{"compound": "amorphous SiO2 surface with an OH density of 4.1 nm⁻²", "system": "reaction O-H* + Al(iBu)3 → O-Al(iBu)2* + isobutane (Al(iBu)3 = triisobutylaluminium) at a full inhibitor layer of (dimethylamino)trimethylsilane (bound by SiMe3(NMe2) + H* → SiC3H9* + C2H7N; 2.8 per nm²), less one molecule per cell,, simulation cell cross-section 1.45 nm²", "method": "r²SCAN+rVV10", "remark": "one patch of a glass that a learned potential made; the slab has a lower form", "Bader atomic charge of the O atom taking part in the reaction, at the transition state [e]": -1.56, "Bader atomic charge of the H atom taking part in the reaction, at the transition state [e]": 0.54, "Bader atomic charge of the Al atom taking part in the reaction, at the transition state [e]": 2.40, "Bader atomic charge of the C atom taking part in the reaction, at the transition state [e]": -0.65}
{"compound": "bare W(110) slab", "system": "reaction MoO2Br2 → MoO2Br* + Br* at a full inhibitor layer of (dimethylamino)trimethylsilane (bound by SiMe3(NMe2) → SiC5H14N* + ½ H2; 2.0 per nm²), less one molecule per cell,, simulation cell cross-section 1.48 nm²", "method": "optB88-vdW//r²SCAN+rVV10", "remark": "not checked against measurements", "saddle-point energy relative to the isolated reactants [eV]": -4.77, "ETS(inhibited) − ETS(uninhibited), each at its best site [eV]": 0.20, "ΔE_rxn (separated reactants → adsorbed products) [eV]": -5.08}
{"compound": "amorphous HfO2 surface with an OH density of 6.7 nm⁻²", "system": "reaction Hf(NMe2)4 → HfC8H24N4(H)* (in which the surface's O-H bond parts, with what it took from the surface in brackets; Hf(NMe2)4 = tetrakis(dimethylamido)hafnium) at a full inhibitor layer of p-toluidine (bound by toluidine + OH* → C7H8N* + H2O; 4.2 per nm²), 10 Pa gas pressure, 1.19 nm² cell", "method": "transition-state theory on optB88-vdW//r²SCAN+rVV10", "remark": "not checked against measurements; a higher saddle may lie on the way; a product has no bond to the surface, and might desorb; one patch of a glass that a learned potential made; other bonds change too; the product can fall back, so it assumes a further step that takes 1 s; with estimated vibrations", "lg(r_net / s⁻¹) per site, competing pathways excluded, T = 150 °C": -31.8, "lg(r_net / s⁻¹) per site, competing pathways excluded, T = 250 °C": -26.8, "lg(r_net / s⁻¹) per site, competing pathways excluded, T = 350 °C": -24.0}
{"compound": "bare Cu(111) slab", "system": "reaction [C5H7O2]* + Ru(chd)(CO)3 → [C5H7O2]Ru(chd)(CO)2* + CO (Ru(chd)(CO)3 = tricarbonyl(1,3-cyclohexadiene)ruthenium) at a full inhibitor layer of acetylacetone (enol) (bound by Hacac → C5H7O2* + ½ H2; 2.7 per nm²), less one molecule per cell,, 10 Pa gas pressure, 1.48 nm² cell", "method": "transition-state theory on r²SCAN+rVV10", "remark": "not checked against measurements; from a constrained structure, not a true saddle; with estimated vibrations", "lg(r_net / s⁻¹) per site, competing pathways excluded, T = 150 °C": -11.0, "lg(r_net / s⁻¹) per site, competing pathways excluded, T = 250 °C": -6.9, "lg(r_net / s⁻¹) per site, competing pathways excluded, T = 350 °C": -5.6}
{"compound": "bare TiN(100)", "system": "reaction [C4H9S]* + SiH3(NSi2H6) → NSi2H6* + [C4H9S]SiH3 at a full inhibitor layer of butanethiol (bound by BuSH → C4H9S* + ½ H2; 5.6 per nm²), 1.78 nm² cell, gas at 10 Pa", "method": "transition-state theory on rev-vdW-DF2//r²SCAN+rVV10", "remark": "not checked against measurements; from a constrained structure, not a true saddle; the final products' energy is unknown; the reference layer relaxed to a lower form; with estimated vibrations", "lg(r_net / s⁻¹) per site, competing pathways excluded, T = 150 °C": -56.5, "lg(r_net / s⁻¹) per site, competing pathways excluded, T = 250 °C": -46.4, "lg(r_net / s⁻¹) per site, competing pathways excluded, T = 350 °C": -39.5}
{"compound": "bare Ru(0001) slab", "system": "reaction Hf(NMe2)4 → Hf(NMe2)3* + NMe2* (Hf(NMe2)4 = tetrakis(dimethylamido)hafnium) at a full inhibitor layer of diethyl disulfide (bound by Et2S2 → 2 C2H5S*; 2.5 per nm²), simulation cell cross-section 1.57 nm²", "method": "r²SCAN+rVV10", "remark": "not checked against measurements; the inhibitors move aside, over an unknown barrier", "saddle-point energy relative to the isolated reactants [eV]": 1.90, "transition-state energy relative to the adsorbed state [eV]": 2.59, "ETS(inhibited) − ETS(uninhibited), each at its best site [eV]": 5.10, "ΔE_rxn (separated reactants → adsorbed products) [eV]": 1.34}